Simulation summary

r2SCAN+rVV10 gives the reaction [C2H3O2]* + MoO2Cl2 → Cl* + [C2H3O2]MoO2Cl* at a full inhibitor layer of acetic acid (bound by AcOH → C2H3O2* + ½ H2; 7.2 per nm²) on bare Pt(111) (1.67 nm² cell) (remark: not checked against measurements) a transition-state energy relative to the separated reactants of 0.95 eV and an activation energy from the adsorbed state of 1.57 eV.
optB88-vdW//r2SCAN+rVV10 gives the reaction O-H* + Ru(tmm)(CO)3 → O-Ru(CO)3(tmm·H)* (Ru(tmm)(CO)3 = tricarbonyl(trimethylenemethane)ruthenium) at a full inhibitor layer of aniline (bound by aniline + OH* → C6H6N* + H2O; 4.3 per nm²) on non-crystalline InGaZnO4 with 6.9 surface OH groups per square nanometer (1.16 nm² cell) (remark: not checked against measurements; from a constrained structure, not a true saddle; one patch of a glass that a learned potential made; the slab has a lower form) a transition-state energy relative to the separated reactants of 2.84 eV, an activation energy from the adsorbed state of 3.57 eV and a ΔE_TS, inhibited minus uninhibited surface, each at its best site of 2.69 eV.
transition-state theory on r2SCAN+rVV10 predicts that the reaction Hf(NEtMe)4 → Hf(NEtMe)3* + NEtMe* (Hf(NEtMe)4 = tetrakis(ethylmethylamido)hafnium) at a full inhibitor layer of butanethiol (bound by BuSH → C4H9S* + ½ H2; 6.1 per nm²), less one molecule per cell, on clean (110) facet of W (1.48 nm² cell, gas at 10 Pa) (remark: not checked against measurements; from a constrained structure, not a true saddle; the reference layer relaxed to a lower form; with estimated vibrations) has a log10(ν / s⁻¹) of the reaction out of the adsorbed state at 250 °C of 9.6 and a log10 of the forward rate constant from the adsorbed state (s⁻¹) at 250 °C of -58.8.
transition-state theory on optB88-vdW//r2SCAN+rVV10 gives the reaction GaCl3 → GaCl2* + Cl* at a full inhibitor layer of aniline (bound by aniline + OH* → C6H6N* + H2O; 4.5 per nm²) on non-crystalline Al2O3 with 7.2 surface OH groups per square nanometer (1.11 nm² cell, gas at 10 Pa) (remark: not checked against measurements; in the adsorbed product the ligand only bridges to the surface; one patch of a glass that a learned potential made; the product can fall back, so it assumes a further step that takes 1 s; the slab has a lower form; with estimated vibrations) a log10 of the net rate per site in s⁻¹ at 150 °C, ignoring competing reactions of -15.6, a log10 of the net rate per site in s⁻¹ at 250 °C, ignoring competing reactions of -15.3 and a log10 of the net rate per site in s⁻¹ at 350 °C, ignoring competing reactions of -15.0.
transition-state theory on rev-vdW-DF2//r2SCAN+rVV10 (no better than guessing on published processes) gives the initial uptake of tetrakis(ethylmethylamido)hafnium with no inhibitor on bare Cu(111) versus amorphous HfO2 with 6.7 F per nm² (precursor at 10 Pa) (remark: this method missed its lab check on sticking probabilities; first steps on ideal surfaces, not a film's selectivity; one patch of a glass that a learned potential made; the slab has a lower form; this approach missed its lab check on selectivity; uptake on Cu(111) may be too high; uptake on fluorinated HfO2 may be too high) a log10 uptake-rate ratio, Cu(111) vs. F-terminated HfO2, at 150 °C of 0.0.
transition-state theory on optB88-vdW//r2SCAN+rVV10 predicts that tricarbonyl(trimethylenemethane)ruthenium adsorbed on a full inhibitor layer of phenylphosphonic acid (bound by PhPO3H2 + OH* → PC6H6O3* + H2O; 3.4 per nm²), less one molecule per cell, on non-crystalline SiO2 with 4.1 surface OH groups per square nanometer (1.45 nm² cell) (remark: not checked against measurements; one patch of a glass that a learned potential made; the slab has a lower form; with estimated vibrations) has an Arrhenius activation energy for molecular desorption (250 °C) of 0.93 eV, a lg(k_des/s⁻¹), molecular desorption, T = 150 °C of 6.5, a lg(k_des/s⁻¹), molecular desorption, T = 250 °C of 8.6 and a lg(k_des/s⁻¹), molecular desorption, T = 350 °C of 10.0.
r2SCAN+rVV10 gives the reaction [C6H6N]* + LaCp3 → C5H5* + [C6H6N]La(C5H5)2 (LaCp3 = tris(cyclopentadienyl)lanthanum) at a full inhibitor layer of aniline (bound by aniline + OH* → C6H6N* + H2O; 4.2 per nm²) on non-crystalline HfO2 with 6.7 surface OH groups per square nanometer (1.19 nm² cell) (remark: not checked against measurements; from a constrained structure, not a true saddle; one patch of a glass that a learned potential made; the constraint may raise the top) a transition-state energy relative to the separated reactants of 1.37 eV and an activation energy from the adsorbed state of 2.32 eV.
transition-state theory on rev-vdW-DF2//r2SCAN+rVV10 predicts that the reaction Mo(C6H6)2 → C12H11Mo* + H* (by C-H scission) on wurtzite CoO(0001) with 5.7 bridging OH per nm² (a model of cobalt's native oxide) (1.40 nm² cell, gas at 10 Pa) (remark: this method missed its lab check on sticking probabilities; a lower path may exist; a structure isn't fully relaxed; the product can fall back, so it assumes a further step that takes 1 s; this method nearly closes the oxide's gap; with estimated vibrations) has a log10 of the net rate per site in s⁻¹ at 150 °C, ignoring competing reactions of -20.0, a log10 of the net rate per site in s⁻¹ at 250 °C, ignoring competing reactions of -18.6, a log10 of the net rate per site in s⁻¹ at 350 °C, ignoring competing reactions of -17.7 and a log10 of the net rate per site in s⁻¹ at 450 °C, ignoring competing reactions of -17.0.
transition-state theory on r2SCAN+rVV10 (no better than guessing on published processes) gives the initial uptake of bis(ethylcyclopentadienyl)ruthenium with no inhibitor on bare Ta(110) versus methylated amorphous SiO2 (a model of SiOCH), with 2.8 Si-CH3 and 1.4 OH per nm² (precursor at 10 Pa) (remark: this method missed its lab check on sticking probabilities; first steps on ideal surfaces, not a film's selectivity; one patch of a glass that a learned potential made; the slab may have a lower form; this approach missed its lab check on selectivity; uptake on SiOCH may be too high; uptake on Ta(110) may be too high) a log10(R_Ta(110)/R_SiOCH) for uptake at 250 °C of 18.6 and a log10(R_Ta(110)/R_SiOCH) for uptake at 350 °C of 15.6.
transition-state theory on optB88-vdW//r2SCAN+rVV10 predicts that the reaction Ge-H* + Hf(NMe2)4 → Ge-NMe2* + HfH(NMe2)3 (Hf(NMe2)4 = tetrakis(dimethylamido)hafnium) on Ge(100)-(2×1) with two H per dimer, one on each dimer atom (1.28 nm² cell, gas at 10 Pa) (remark: r2SCAN+rVV10 missed its lab check on sticking probabilities; a lower path may exist; with estimated vibrations) has a log10 of the forward rate constant from the adsorbed state (s⁻¹) at 250 °C of 3.0.
transition-state theory on r2SCAN+rVV10 predicts that the reaction [C6H5N]H* + Cu(hfac)2 → [C6H5N]Cu(hfac)* + Hhfac (Cu(hfac)2 = bis(hexafluoroacetylacetonato)copper) at a full inhibitor layer of aniline (bound by aniline → C6H6N* + ½ H2; 5.4 per nm²) on clean (111) facet of Cu (1.48 nm² cell, gas at 10 Pa) (remark: not checked against measurements; a lower path may exist; from a constrained structure, not a true saddle; with estimated vibrations) has a log10 γ (γ = reaction probability per collision) at 250 °C of -51.7.
transition-state theory on HSE06-D3(BJ)//r2SCAN+rVV10 gives the reaction O-[C4H12NSi]* + MoCl5 → O-MoCl4* + [C4H12NSi]Cl at a full inhibitor layer of bis(dimethylamino)dimethylsilane (bound by SiMe2(NMe2)2 + H* → SiC4H12N* + C2H7N; 2.0 per nm²) on amorphous MoO3 with an OH density of 4.1 nm⁻², as a model of native Mo oxide (1.46 nm² cell, gas at 10 Pa) (remark: not checked against measurements; a structure isn't fully relaxed; one patch of a glass that a learned potential made; with estimated vibrations) a log10 of the net rate per site in s⁻¹ at 250 °C, ignoring competing reactions of -1.5, a log10 of the net rate per site in s⁻¹ at 400 °C, ignoring competing reactions of -1.5 and a log10 of the net rate per site in s⁻¹ at 550 °C, ignoring competing reactions of -1.4.